DFT results

Task: estimate the r2SCAN result for Ce2GdTh6 (space group I4mm).
Answer: volume 32 Å3/atom

Task: estimate the r2SCAN result for La2 O6 U1 (space group P$\bar{3}$m1).
Answer: mass per unit volume 7.82 g/cm³, E$_{compound}$ − E$_{competing}$ phases -65 meV per atom and E$_{coh}$ 7.05 eV atom⁻¹

Q: What does r²SCAN+rVV10 give for As2 K2 Ni1 (space group Cmcm)?
A: The magnetic moment is 0.0 Bohr magnetons per atom.

Q: What does r²SCAN linear response, Monte Carlo give for BaSrNi2O4 (space group C2/m) (transition: Néel)?
A: The AFM transition temperature T_N from linear-response J$_{ij}$ is 328 K.

Q: What does r2SCAN give for Fe1 La1 Mn1 S4 (space group I222)?
A: The E$_{form}$ is -1.4 eV atom⁻¹.

Q: What does PBE give for Ba1 Br6 Cs2 Eu1 (space group P2$_1$/c)?
A: The volume is 44 Å3/atom.

Task: estimate the r2SCAN result for KLi3Eu2P3 (space group P-6m2).
Answer: E$_{form}$ -1.0 eV atom⁻¹

Task: estimate the r2SCAN result for VMn2B3 (space group Cmcm).
Answer: mass per unit volume 6.16 g/cm³, E$_{compound}$ − E$_{competing}$ phases 57 meV per atom, E$_{coh}$ 5.51 eV atom⁻¹ and density of states at the Fermi level 0.42 per eV per atom